Zr₅Nb [#65] by r²SCAN => reflectance (450 nm) 53 %, reflectance (550 nm) 50 %, reflectance (633 nm) 55 %, reflectance (650 nm) 57 %
ThTe2Cl2 [C2/m] by r²SCAN+rVV10 => reflectance (450 nm) 29 %, reflectance (550 nm) 36 %, reflectance (633 nm) 36 %, reflectance (650 nm) 35 %
YMgGe [I4/mmm] by r²SCAN => reflectance (450 nm) 44 %, reflectance (550 nm) 43 %, reflectance (633 nm) 41 %, reflectance (650 nm) 41 %
RhTaO₄ [#65] by r²SCAN => reflectance (450 nm) 27 %, reflectance (550 nm) 25 %, reflectance (633 nm) 24 %, reflectance (650 nm) 25 %
Ca₃RhN₃ [#176] by r²SCAN => reflectance (450 nm) 30 %, reflectance (550 nm) 28 %, reflectance (633 nm) 23 %, reflectance (650 nm) 22 %
Ca₃CuAl₃Si₂ [#189] by r²SCAN => reflectance (450 nm) 54 %, reflectance (550 nm) 60 %, reflectance (633 nm) 60 %, reflectance (650 nm) 60 %
Sr₄As [#221] by r²SCAN+rVV10 => reflectance (450 nm) 38 %, reflectance (550 nm) 35 %, reflectance (633 nm) 32 %, reflectance (650 nm) 33 %
HfTi₃N₄ [#221] by r²SCAN => reflectance (450 nm) 20 %, reflectance (550 nm) 75 %, reflectance (633 nm) 88 %, reflectance (650 nm) 89 %
MoPdPt [Pnma] by r²SCAN => reflectance (450 nm) 64 %, reflectance (550 nm) 61 %, reflectance (633 nm) 61 %, reflectance (650 nm) 61 %
TaRuPt₂ [#123] by r²SCAN => reflectance (450 nm) 60 %, reflectance (550 nm) 61 %, reflectance (633 nm) 62 %, reflectance (650 nm) 61 %
LaPdAu₁₁ [#12] by r²SCAN => reflectance (450 nm) 52 %, reflectance (550 nm) 58 %, reflectance (633 nm) 61 %, reflectance (650 nm) 62 %
PdAg2Zn5 [I4/mmm] by r²SCAN => reflectance (450 nm) 60 %, reflectance (550 nm) 65 %, reflectance (633 nm) 69 %, reflectance (650 nm) 71 %
LaAgSi [#194] by r²SCAN => reflectance (450 nm) 40 %, reflectance (550 nm) 43 %, reflectance (633 nm) 49 %, reflectance (650 nm) 51 %
FeNi5 [Cmmm] by r²SCAN => reflectance (450 nm) 67 %, reflectance (550 nm) 67 %, reflectance (633 nm) 67 %, reflectance (650 nm) 67 %
Yb₃Co₂H₁₂ [#164] by r²SCAN => reflectance (450 nm) 17 %, reflectance (550 nm) 13 %, reflectance (633 nm) 10 %, reflectance (650 nm) 9 %
Li5Si2As4 [C2/m] by r²SCAN => reflectance (450 nm) 33 %, reflectance (550 nm) 29 %, reflectance (633 nm) 23 %, reflectance (650 nm) 22 %
Ni₂Cu₃Al [#65] by r²SCAN => reflectance (450 nm) 58 %, reflectance (550 nm) 57 %, reflectance (633 nm) 61 %, reflectance (650 nm) 61 %
Mg₃Au₂In [#123] by r²SCAN => reflectance (450 nm) 80 %, reflectance (550 nm) 86 %, reflectance (633 nm) 89 %, reflectance (650 nm) 90 %
YCuGa₂ [#63] by r²SCAN => reflectance (450 nm) 51 %, reflectance (550 nm) 59 %, reflectance (633 nm) 56 %, reflectance (650 nm) 56 %
Ca₄InGa₃ [#25] by r²SCAN => reflectance (450 nm) 55 %, reflectance (550 nm) 55 %, reflectance (633 nm) 62 %, reflectance (650 nm) 63 %
C36 Laves phase MgNi₂ by r²SCAN => reflectance (450 nm) 57 %, reflectance (550 nm) 63 %, reflectance (633 nm) 66 %, reflectance (650 nm) 66 %
FeNi₇ [#225] by r²SCAN => reflectance (450 nm) 63 %, reflectance (550 nm) 67 %, reflectance (633 nm) 70 %, reflectance (650 nm) 70 %
MgVCoRu [#216] by r²SCAN => reflectance (450 nm) 64 %, reflectance (550 nm) 64 %, reflectance (633 nm) 65 %, reflectance (650 nm) 65 %
SrPtAs₂ [#10] by r²SCAN => reflectance (450 nm) 39 %, reflectance (550 nm) 42 %, reflectance (633 nm) 44 %, reflectance (650 nm) 45 %